{"formula": "Rh2Pt", "sg": "I4/mmm", "case": "V_Rh (q = 0), 27-atom simulation cell", "xc": "MS1", "density of states within about 0.4 eV of the Fermi level [states/eV per atom]": 1.281}
{"formula": "Sc2Ni5Cu5", "sg": "Pmmm", "case": "Hf_Sc (next to 10 Cu and 8 Ni), substituted fraction x = 1/4", "xc": "r²SCAN+SOC", "density of states within about 0.4 eV of the Fermi level [states/eV per atom]": 0.700}
{"formula": "ScAg3Zn2", "sg": "P63/mmc", "case": "Hf_Sc, substituted fraction x = 1/6", "xc": "r²SCAN+SOC", "density of states within about 0.4 eV of the Fermi level [states/eV per atom]": 0.486}
{"formula": "HfZr3SiN2", "sg": "C2", "xc": "DFT (r2SCAN)", "density of states within about 0.4 eV of the Fermi level [states/eV per atom]": 0.501}
{"formula": "Sc4SiS3", "sg": "I4/mmm", "xc": "hybrid DFT (HSE06)", "density of states within about 0.4 eV of the Fermi level [states/eV per atom]": 0.295}
{"formula": "ordered InP0.5Sb0.5", "sg": "P-1", "case": "As_P (6-fold site), substituted fraction x = 1/9", "xc": "DFT-PBEsol", "density of states within about 0.4 eV of the Fermi level [states/eV per atom]": 0.331}
{"formula": "Sc3Fe8Ga", "sg": "Cm", "xc": "hybrid DFT (HSE06)", "density of states within about 0.4 eV of the Fermi level [states/eV per atom]": 0.450, "spin polarisation near the Fermi level [%]": -33.94, "largest spin moment on one atom [μB]": 2.925}
{"formula": "Hf3Zr4N7", "sg": "R3", "case": "Se_N (site 2 of 3), substituted fraction x = 1/14", "xc": "SCAN", "density of states within about 0.4 eV of the Fermi level [states/eV per atom]": 0.335}
{"formula": "Zr6IrSb2", "sg": "P31m", "case": "Sb_Zr (q = 0) (14-fold site), 27-atom simulation cell", "xc": "DFT-PBEsol", "density of states within about 0.4 eV of the Fermi level [states/eV per atom]": 0.727}
{"formula": "WC-type tantalum nitride", "case": "Pd_Ta, 12.5% Pd-doped", "xc": "DFT (r2SCAN)", "density of states within about 0.4 eV of the Fermi level [states/eV per atom]": 0.269}
{"formula": "PdAu3Al4", "sg": "Cc", "xc": "BEEF-vdW", "density of states within about 0.4 eV of the Fermi level [states/eV per atom]": 0.227}
{"formula": "manganese disulfide", "sg": "Pm", "experiment": "MnS2 (pyrite, Pa-3): ordered moment 5 μB (for Mn)", "xc": "OFR2", "density of states within about 0.4 eV of the Fermi level [states/eV per atom]": 0.211, "largest spin moment on one atom [μB]": 2.707}